When the etch step (*Ge)SiBr3 → *GeBr + SiBr2(g) (SiBr2 leaving) on Ge(111), with one H on each top Ge atom (1.25 nm² cell) is calculated with HSE06-D3(BJ)//r2SCAN+rVV10 (remark: r2SCAN+rVV10 missed its lab check on barriers; the saddle may be that of another motion), the activation barrier is 1.79 eV, the reverse barrier (from the adsorbed products) is 0.27 eV and the overall barrier (largest rise from any state to a later one, desorption included) is 2.24 eV.
When HfO2 (space group #29) (polar orthorhombic structure with a > c > b, pulled along [100], all other stress components relaxed to zero) is calculated with RPBE (remark: not checked against measurements; the functionals may not fail in the same way; the crystal gives way abruptly), the engineering tensile strain at the peak stress is 2.1 %.
When a pair made of carbon on the aluminum site and a missing aluminum atom in alpha-Al2O3 (charge +3, C3 symmetry, local vibrational mode: the 2nd highest of 2, mostly of atoms other than the defect's C) is calculated with DFT-r2SCAN (remark: the ground state's spin is unsure), the share of the mode's kinetic energy (on an O 1.29 Å from the defect's C, the highest in share of 3 such) is 0.33, the share of the mode's kinetic energy (on an O 1.29 Å from the defect's C, the 2nd highest in share of 3 such) is 0.33 and the share of the mode's kinetic energy (on an O 1.29 Å from the defect's C, the 3rd highest in share of 3 such) is 0.33.
When a Zn atom (bonded to 4 O; 3.58 Å from the defect) at interstitial H (charge -1; as H on metal; nearest metals Zn at 1.6 Å, Ga at 2.9 Å, Zn at 3.0 Å, Zn at 3.2 Å and Ga at 3.4 Å) in amorphous Ga-Zn oxide (Ga:Zn = 1:2) is calculated with DFT-r2SCAN (remark: such values missed their lab check; a learned potential made the glass; usually not the lowest form at this charge), the quadrupole coupling C_Q of ⁶⁷Zn is -21.7 MHz and the field-gradient asymmetry η is 0.45.
We ran r2SCAN-D4//rev-vdW-DF2 on solid Hf(C15H39N4Si3)(NHtBu) (C15H39N4Si3 has SMILES C[Si](C)(C)[N-]CCN(CC[N-][Si](C)(C)C)CC[N-][Si](C)(C)C) (molecular crystal, space group Cc, 2 formula units per primitive cell, hypothetical packing copied from the Zr analogue, an ordered model of a disordered crystal) (remark: the same calculation in rev-vdW-DF2 missed its lab check on differences between like compounds) and found that its static sublimation energy (no vibrations) is 118.3 kJ/mol, its sublimation enthalpy at 298 K is 115.7 kJ/mol and its D4 dispersion part of the static sublimation energy is 92.3 kJ/mol.
We ran r2SCAN ΔSCF on r2SCAN+rVV10 geometries on a surface O atom (bonded to 3 La, and to Ta of the adsorbate; 0.2 Å below the adsorbate-free surface's top heavy atom) beside the adsorbed product of the step O-H* + O-Ta(NMe2)4* → (O)2Ta(NMe2)3* + HNMe2 (earlier: Ta(NMe2)5 binds at O-H and loses NMe2 as HNMe2) on La2O3(0001) (hexagonal, hydroxylated, 10.0 OH/nm²) (at a coverage of 0.83/nm²) (remark: its lab check passed, but had no case like this; one of several forms of this termination; the surface is metastable, as it has a lower form; the substrate's O line converged slowly; the product may have lower forms; a little less sure, as it converged slowly) and found that its core-level O 1s binding-energy shift (relative to the substrate's own line) is 0.48 eV and its final-state (screening) part of the O 1s shift (relative to the substrate's own line) is 0.09 eV.
When an In atom (bonded to 4 O; 3.74 Å from the defect) at an O vacancy (charge 0; the missing O was bonded to 3 In and 1 Zn; nearest metals Zn at 1.6 Å, In at 2.0 Å, In at 2.0 Å, In at 2.9 Å and In at 3.1 Å) in amorphous In-Zn mixed oxide with a molar In-to-Zn ratio of 1:1 is calculated with HSE06 on r2SCAN geometries (remark: such values missed their lab check, which had only other elements; a learned potential made the glass), the quadrupole coupling C_Q of ¹¹⁵In is 263 MHz.
We ran DFT-HSE06 on Ge on Ga's site with added H near the interface of SiO2 on the polar faces of GaN (3.2 Å into the GaN from interface 1, the Ga face, (0001), of GaN against SiO2) (remark: one site in one model) and found that its net spin moment (charge state +1) is 1 μB and its largest Hirshfeld spin of one atom, on Ga (charge state +1) is 0.53 μB.
When an ordered monolayer of the carboxylic acid C12H25NO2 (R-COOH → RCOO* + H*, R = 11-aminoundecyl, H* on a surface anion) on bare (101)-oriented anatase TiO2 substrate is calculated with rev-vdW-DF2 (remark: not checked against measurements; a small difference, which magnifies errors), the reaction energy per added molecule (on going from 2.58 to 3.45 per nm², negative if favourable) is -2.3 eV and the reaction energy per added molecule (on going from 3.45 to 5.17 per nm², negative if favourable) is -2.1 eV.
We ran LAK ΔSCF on r2SCAN geometries on an O atom (neighbours In at 2.06 Å (which has 5 O), In at 2.18 Å (6 O), In at 2.19 Å (5 O), In at 2.25 Å (5 O); 2.39 Å from the defect) at an O vacancy holding two H (charge 0; as two H on metals; the missing O was bonded to 4 In; nearest metals In at 1.9 Å, In at 2.1 Å, In at 2.4 Å, In at 2.6 Å and In at 3.4 Å) in amorphous In-Zn mixed oxide with a molar In-to-Zn ratio of 2:1 (remark: not checked against measurements; a learned potential made the glass) and found that its core-level O 1s binding-energy shift (relative to its element's mean in the defect-free film) is 0.31 eV.
When the reaction Si(CF3COO)4* + 4 H* (on O) → Si vacancy holding 4 H + Si(CF3COO)4(g) at a top Si atom (originally bonded to 4 O) on amorphous SiO2 with 1.4 free OH per nm² (1.45 nm² cell) is calculated with HSE06-D3(BJ)//r2SCAN+rVV10 (remark: not checked against measurements; a state is an ion pair, not a neutral adsorbed molecule; a state may be metastable; another Si also takes a fifth neighbour, which the equation doesn't show; crowded by its periodic images; one patch of a glass that a learned potential made; the site is in a strained three-membered ring; the surface is metastable, as it has a lower form), the desorption energy of the etch product is 1.89 eV.
We ran DFT-r2SCAN on an O atom (bonded to 1 In and 3 Zn; 3.71 Å from the defect) at an O vacancy holding one H (charge -1; as H on metal; the missing O was bonded to 1 In and 3 Zn; nearest metals Zn at 1.7 Å, Zn at 1.9 Å, In at 2.1 Å, Zn at 2.6 Å and Zn at 2.9 Å) in amorphous In-Zn mixed oxide with a molar In-to-Zn ratio of 1:5 (remark: such values missed their lab check; a learned potential made the glass; it may ionize in a larger cell; metals trap two of the electrons, and in HSE06 such forms are almost never as stable as charge +1; the sign means little, as η is near 1) and found that its quadrupole coupling C_Q of ¹⁷O is -2.44 MHz and its field-gradient asymmetry η is 0.99.
We ran optB86b-vdW on r2SCAN geometries on platinum on the nitrogen site in VN (space group #187) (rich limits from the elemental reference phases or the onset of spontaneous vacancy formation, neglecting secondary compound phases) (remark: not checked against measurements; may not be converged with the cell's size) and found that its solution energy (V-rich, Pt from bulk Pt) is 7.16 eV and its solution energy (N-rich, Pt from bulk Pt) is 9.89 eV.
We ran r2SCAN on HSE06 geometries on a pair made of lanthanum on the hafnium site and phosphorus on the silicon site in hafnon (HfSiO4) (spin-1/2 center with charge -1 and roughly C1 symmetry) (remark: this charge is never the stable one) and found that its net spin on all the Hf atoms is 0.04 electrons, its net spin on all the La atoms is 0.00 electrons, its net spin on all the O atoms is 0.46 electrons, its net spin on all the P atoms is 0.48 electrons and its net spin on all the Si atoms is 0.01 electrons.
When Sc on Ga's site in GaAl7N8 (space group Cm) (an ordered alloy) is calculated with r2SCAN with HSE06 band edges + a polaron self-interaction correction (remark: less sure for a partly filled d or f shell; the host's gap may be too narrow), the transition level above valence band (+1/0) is 0.14 eV and the transition level below conduction band (+1/0) is 5.09 eV.
We ran TASK on H_i close to the Ge(110)–GeO2 boundary (on the a-GeO2 side, 1.8 Å from interface 2, bonds to O: 1 at charge +1, 1 at charge -1) (remark: one site in one model; the H stays a proton, with its electrons on the stack's own atoms; its depth differs with its charge; the same calculation in HSE06 missed its lab check) and found that its transition level above valence band of Ge (+1/-1) is 0.49 eV.